Calculated properties

According to r2SCAN-D4//ωB97X-D3(BJ), the gas-phase dissociative ionization e⁻ + Pt(cod) → Pt + cod⁺ + 2 e⁻ (cod: 1,5-cyclooctadiene) (remark: not checked against measurements; a ground state's spin is unsure) has a thermochemical threshold energy at 0 K of 11.05 eV.
At the PBE0-D3(BJ)//ωB97X-D3(BJ) level, the gas-phase dissociative ionization e⁻ + ZnH(OiPr) → ZnH + OiPr⁺ (rearranged) + 2 e⁻ (remark: not checked against measurements) shows a thermochemical threshold energy at 0 K of 9.24 eV.
At the r2SCAN ΔSCF level, an added N atom (bonded to 1 Ti at 1.90 Å and 2 Hf at 1.95 to 2.14 Å; 2.1 Å into the monoclinic HfO2(010) from the electrode's outer plane) at N on O's site (2.1 Å into the monoclinic HfO2(010) from the electrode's outer plane) in a stack of TiN(001)/monoclinic HfO2(010)/TiN(001) capacitor (remark: atoms' shifts narrowly missed their lab check; one small model of the interface; the stack has a lower, rebuilt form; includes a wider rearrangement of the stack; atoms move off their sites) shows a core-level N 1s binding energy (from the Fermi level, calibrated to one measured line) of 395.82 eV and a core-level N 1s binding-energy shift (relative to the mean line inside the electrode without the defect) of -1.22 eV.
According to DFT-r2SCAN, Co on W's site next to a vacancy of W in W (Im-3m) (in the lowest form on its migration path) (remark: the same calculation in PBEsol missed its lab check) has a lowest principal value of the elastic dipole (positive if it expands the crystal) of -17.7 eV, a middle principal value of the elastic dipole (positive if it expands the crystal) of -17.7 eV and a highest principal value of the elastic dipole (positive if it expands the crystal) of -17.4 eV.
According to scalar-relativistic r2SCAN, a free pair of neutral sodium and vanadium atoms (lowest electronic state found, positive if the V end is positive) has a dipole moment (0.15 Å apart) of -0.90 D, a dipole moment (0.2 Å apart) of -1.76 D, a dipole moment (0.25 Å apart) of 4.07 D, a dipole moment (0.3 Å apart) of 4.71 D, a dipole moment (0.35 Å apart) of 4.60 D and a dipole moment (0.4 Å apart) of 2.47 D.
At the DFT-r2SCAN level, As_i in tausonite (STO) shows a Bader charge of the As atom (defect charge +5) of 2.65 e, a Bader charge of the As atom (defect charge +3) of 1.69 e and a Bader charge of the As atom (defect charge -1) of -0.06 e.
According to r2SCAN+rVV10, initially bare Si0.5Ge0.5(100), with buckled dimers (p(2×2)), after adsorbing 4.9 HF per nm² (1.23 nm² cell) (remark: a rebuilt layer, which a real surface needn't reach; from a provisional projection; one random arrangement of the alloy) has a mean F-Si ICOHP (added F bonded to 1 Si) of -8.46 eV and a mean F-Si bond order ICOBI (added F bonded to 1 Si) of 0.68.
At the rev-vdW-DF2 level, CH3CHC(a) → CH2CHC(a) + H(a) on the Si-terminated (10-12) face of TaSi2 shows a C-H distance in the transition state (breaking bond) of 1.63 Å, a magnitude of the transition state's imaginary frequency (rigid slab) of 846 cm-1, a net Bader charge on the adsorbate in the transition state of -1.89 e and a zero-point correction to the forward barrier of -0.16 eV.
At the ωB97M-V//ωB97X-D3(BJ) level, the gas-phase dissociation Ir(MeCp)(C2H4)2⁻ → Ir(C2H4)2⁻ + MeCp (remark: not checked against measurements; the ion is at best metastable) shows a dissociation energy at 0 K of 2.41 eV.
According to LAK + Landauer transport, Si impurity at the hcp Ru (10-12)[1-210] symmetric tilt GB (substituting for Ru, 5.84 solute atoms per nm²) (remark: the same calculation in r2SCAN missed its lab check on pure metals' clean boundaries; may not be converged) has a specific resistance added to the clean boundary's of 0.022 fΩ m², a specific resistance of 0.572 fΩ m², a mean electron reflection probability of 50.0 % and a Landauer conductance per area of 0.8738 ×10¹⁵ S/m².
According to HSE06 on r2SCAN geometries, an O atom (bonded to 2 In and 1 Ga; 3.74 Å from the defect) at an O vacancy holding one H (charge +1; as H on metal; the missing O was bonded to 2 In and 1 Ga; nearest metals Ga at 2.0 Å, In at 2.1 Å, In at 2.7 Å, Ga at 3.0 Å and Zn at 3.3 Å) in low-density non-crystalline InGaZnO4 (mass density 5.53 g/cm³) (remark: such values missed their lab check; a learned potential made the glass) has a quadrupole coupling C_Q of ¹⁷O of 4.08 MHz.
According to r2SCAN+rVV10//rev-vdW-DF2, the reaction (CH3)3CNH2* + O* → CH3C(CH2)(CH3)NH2* + OH* on Mo(110) (remark: the same calculation in rev-vdW-DF2 missed its lab check) has an activation barrier from the separately adsorbed reactants of 1.45 eV.
According to DD-RSH-CAM, Mg on W's site in WO3 (P21/c) (remark: the carriers may be the host's own; a charge may not be stable) has a transition level above valence band (+2/+1) of 0.38 eV and a transition level below conduction band (+2/+1) of 3.49 eV.
According to r2SCAN+rVV10, rock salt Al0.75Sc0.25N with Hf on 8.33% of the cation sites and C on 8.33% of the anion sites (stress-free, one quasi-random Al32Sc12Hf4C4N44 cell) has an effective coordination number of N of 5.7, a mean bond length of N of 2.103 Å, an effective coordination number of C of 5.8 and a mean bond length of C of 2.122 Å.
At the DFT-r2SCAN level, an In atom (bonded to 6 O at 2.05 to 2.30 Å) in a-In-Zn-O (cation ratio In:Zn = 2:1) (defect-free, quenched sample 2) (remark: such values missed their lab check, which had only other elements; a learned potential made the glass) shows a quadrupole coupling C_Q of ¹¹⁵In of -170 MHz and a field-gradient asymmetry η of 0.55.
According to harmonic transition-state theory on r2SCAN+rVV10//rev-vdW-DF2, the CH3O_ads → HCHO_ads + H_ads step on the Ru/Si-terminated surface of CsCl-type RuSi(110) (remark: the same calculation in rev-vdW-DF2 missed its lab check on barriers) has a log10 of the forward rate constant in s⁻¹ (200 °C) of 1.7, a log10 of the forward rate constant in s⁻¹ (300 °C) of 3.5, a log10 of the forward rate constant in s⁻¹ (400 °C) of 4.8 and a log10 of the backward rate constant in s⁻¹ (300 °C, per site at unit coverages) of 8.2.
At the scalar-relativistic Hartree-Fock level, a free pair of neutral oxygen and chromium atoms (lowest electronic state found, relative to the separate atoms) (remark: not checked against measurements) shows an interaction energy (0.125 Å apart) of 9519.0 eV, an interaction energy (0.15 Å apart) of 6937.5 eV, an interaction energy (0.2 Å apart) of 3979.9 eV, an interaction energy (0.25 Å apart) of 2464.1 eV, an interaction energy (0.3 Å apart) of 1628.9 eV and an interaction energy (0.35 Å apart) of 1137.1 eV.
At the DFT-HSE06 level, Vac_O in C-type yttria (in its lowest form at each charge) (remark: the supercell may bias an open shell's anisotropy; not checked against measurements) shows a lowest principal value of the elastic dipole (positive if it expands the crystal) (charge +1, Fermi level at the valence band top) of -0.1 eV, a middle principal value of the elastic dipole (positive if it expands the crystal) (charge +1, Fermi level at the valence band top) of 1.0 eV and a highest principal value of the elastic dipole (positive if it expands the crystal) (charge +1, Fermi level at the valence band top) of 1.8 eV.
According to DFT-r2SCAN, an O atom (bonded to 2 In and 1 Zn; 3.63 Å from the defect) at an O vacancy (charge +2; the missing O was bonded to 1 In, 1 Ga and 1 Zn; nearest metals Zn at 2.4 Å, In at 2.9 Å, Ga at 3.2 Å, Ga at 3.3 Å and Ga at 3.4 Å) in amorphous phase of In-Ga-Zn-O with 1:3:2 cation stoichiometry (remark: not checked against measurements; a learned potential made the glass; without the cell's charged background, about 0.2 eV higher per unit of positive charge; with the core hole its sign may differ) has an initial-state O 1s binding-energy shift (relative to its element's mean in the defect-free film) of -0.57 eV and an initial-state O 1s binding-energy shift (relative to the same atom without the defect) of 0.14 eV.
At the scalar-relativistic r2SCAN level, a free pair of neutral argon and lead atoms (lowest electronic state found, positive if the Pb end is positive) shows a dipole moment (0.3 Å apart) of 3.42 D, a dipole moment (0.35 Å apart) of 3.80 D, a dipole moment (0.4 Å apart) of 3.33 D, a dipole moment (0.45 Å apart) of 0.51 D, a dipole moment (0.5 Å apart) of -2.22 D and a dipole moment (0.6 Å apart) of -3.67 D.
According to rev-vdW-DF2, solid ZnCl2 (layered structure, space group P42/nmc, 2 formula units per primitive cell) (remark: this method missed its lab check on differences between like compounds; melting and decomposition are ignored; this functional's sublimation energies depend on the pseudopotentials) has a log10 of the vapor pressure in Pa (25 °C) of -8.9, a log10 of the vapor pressure in Pa (275 °C) of 1.3, a log10 of the vapor pressure in Pa (325 °C) of 2.3, a log10 of the vapor pressure in Pa (375 °C) of 3.1 and a sublimation temperature at a vapor pressure of 1 Torr of 591 K.
According to ωB97M-V/C-PCM//B3LYP-D4, the rupture of the Si–N bond of Si(NH2)3-NHSiH3 (a molecular model of silicon nitride) by a water molecule aided by the H2PO4⁻ anion under aqueous conditions (3 further explicit waters, etchant at 1 mol/L, an alternative to the lowest path found, associative path) (remark: this method missed its lab check; ωB97M-V's Si-N barriers are far below those from measured etch rates) has a Gibbs energy barrier at 25 °C (largest rise from the reactants or any minimum reached first) of 59.8 kJ/mol.
According to DFT-r2SCAN, an In atom (with a share of the trapped electrons; neighbours O at 2.15, 2.18, 2.18 and 2.23 Å; nearest metal Ga at 2.99 Å; 2.12 Å from the defect) at an O vacancy (charge 0; the missing O was bonded to 2 In, 1 Ga and 1 Zn; nearest metals Ga at 1.8 Å, In at 2.1 Å, In at 2.1 Å, Zn at 2.5 Å and Ga at 3.5 Å) in amorphous phase of In-Ga-Zn-O with 5:1:3 cation stoichiometry (remark: not checked against measurements; a learned potential made the glass; with the core hole its sign may differ) has an initial-state In 1s binding-energy shift (relative to its element's mean in the defect-free film) of 0.37 eV and an initial-state In 1s binding-energy shift (relative to the same atom without the defect) of 0.17 eV.
According to RPBE + transition-state theory with r2SCAN vibrations, a vacant Ni site at the Si-terminated (011) facet of NiSi (structure type MnP) (ideal cut, lowest-energy termination) (remark: the same calculation in r2SCAN missed its lab check on pure metals' adatoms; a lower path may exist; may not be converged with the cell's size) has a log10 of the defect's own diffusion coefficient in cm²/s at 300 °C (across [100]) of -10.9, a log10 of the surface mass-transport diffusivity δD in cm³/s at 100 °C (across [100], stoichiometric crystal) of -32.2, a log10 of the surface mass-transport diffusivity δD in cm³/s at 300 °C (across [100], stoichiometric crystal) of -24.1 and a log10 of the surface mass-transport diffusivity δD in cm³/s at 400 °C (across [100], stoichiometric crystal) of -21.8.